First-principles data

A S_O center in tetragonal Cs3IrO4 (I4/mmm) (1 in 16) was studied in DFT (r2SCAN), where its lattice constant a equals 6.944 Å, its lattice constant c equals 7.976 Å, its mean distance from the doped site to its nearest neighbour equals 2.308 Å and its change in volume per atom equals 4.968 %.
Within DFT (r2SCAN), a (11-20) slab of rhombohedral SrAl (R-3m) (6.7 Å film) is found to have a computed band gap of 0.00 eV.
Within MACE-MPA-0 (machine-learned potential), rhombohedral Sc3C (R-3m) is found to have an elastic constant C44 of 18.22 GPa and a Poisson's ratio (Hill average) of 0.278.
The (10-10) surface of Mg3Y3Zn2Al (P-62m) (13.1 Å film) was studied in HISS, where its density of states within about 0.2 eV of the Fermi level equals 0.628 states/eV per atom.
Within hybrid DFT (HSE06), a Vac_P× center (site 1 of 3) in monoclinic Ga4Al2P3Sb3 (Pm) (24-atom cell, from the pure elements) (remark: doubtful: it includes the strain energy of another functional's geometry) is found to have a defect formation energy of 3.52 eV.
Within hybrid DFT (HSE06), Mn substituting for Ru (site 2 of 2) in Ru2Si (Pnma) (1 in 16) is found to have a density of states within about 0.4 eV of the Fermi level of 0.465 states/eV per atom, a spin polarisation near the Fermi level of 0.72 %, a net spin moment of the cell of 2.641 μB and a largest spin moment on one atom of 3.760 μB.
Within DFT (r2SCAN), a S_N center (site 2 of 4) in rhombohedral Y6ScGaN8 (R-3m) (1 in 24) is found to have a lattice constant a of 3.410 Å, a lattice constant c of 65.87 Å, a mean distance from the doped site to its 6 nearest neighbours of 2.609 Å and a change in volume per atom of 1.817 %.
Within DFT (PBEsol), CaMgTaN3 (P21/m) is found to have a volume of 11.6 Å³ per atom.
A (110) slab of tetragonal Sc4AgCu (P4/mmm) (9.1 Å film) was studied in HISS, where its work function equals 3.26 eV.
orthorhombic CsFeCl4 (Pnma) was studied in PBEsol+U+SOC, where its largest spin moment on one atom equals 4.046 μB and its largest orbital moment on one atom, in size equals 0.036 μB.
Within r2SCAN+D3(BJ), a Bi_Se center (site 1 of 9) in trigonal Hf3Zr2SSe9 (P3m1) (1 in 36) is found to have a lattice constant a of 3.753 Å, a lattice constant c of 31.07 Å, a mean distance from the doped site to its 3 nearest neighbours of 3.034 Å and a change in volume per atom of 0.732 %.
Within HISS, the (11-20) surface of CsLi2BiBr6 (R-3) (3.5 Å film) (remark: doubtful: it includes the strain energy of another functional's geometry) is found to have a surface energy of 0.20 J/m².
B2 NiAl (Pm-3m) was studied in DFT (LDA), where its density of states within about 0.4 eV of the Fermi level equals 0.406 states/eV per atom.
Within r2SCAN+SOC, a (100) slab of orthorhombic Cu2SiTe3 (Imm2) (4.2 Å film) is found to have an electron affinity of 3.86 eV.
Within r2SCAN+D3(BJ), the (001) surface of MgZnS2 (Pnma) (13.7 Å film) is found to have an ionization potential of 5.91 eV.
A (11-20) slab of rhombohedral LiTbSe2 (R-3m) (8.1 Å film) was studied in hybrid DFT (HSE06), where its electron affinity equals 2.76 eV.
Within HSE03, tetragonal TaPd9In2 (I4/mmm) is found to have a computed band gap of 0.00 eV.
C substituting for N (3-fold site) in BaHf3N4 (P63/mmc) (1 in 24) was studied in r2SCAN+SOC (remark: doubtful: it includes the strain energy of another functional's geometry), where its substitution energy equals 2.31 eV.
A (101) slab of tetragonal Hf5MnSb2 (I4/mcm) (12.2 Å film) was studied in DFT (PBEsol), where its density of states within about 0.2 eV of the Fermi level equals 0.932 states/eV per atom, its spin polarisation near the Fermi level equals 6.64 % and its largest spin moment on one atom equals 1.307 μB.
tetragonal Pd3NiCu2 (P4/mmm) was studied in HISS, where its computed band gap equals 0.00 eV.
A (101) film of BaCaAsF (about 8 Å thick (on the ordered crystal's own axes), with Zn for the outermost Ca) was studied in EV93, where its computed smallest direct gap equals 1.363 eV.
L12 TaRh3 was studied in WC, where its density of states within about 0.2 eV of the Fermi level equals 0.529 states/eV per atom and its mean Fermi velocity equals 5.310 10⁵ m/s.
A S_O center (next to 3 Li and 3 Nb) in cubic Li3NbO4 (I-43m) (1 in 16) was studied in hybrid DFT (HSE06), where its lattice constant a equals 8.550 Å, its mean distance from the doped site to its 6 nearest neighbours equals 2.401 Å and its change in volume per atom equals 6.034 %.
An ultrathin sheet of monoclinic MgMoO4 (C2/c) (2 layers) was studied in PET-MAD-S 1.6+D3(BJ) (machine-learned potential), where its cleavage energy equals 0.43 J/m².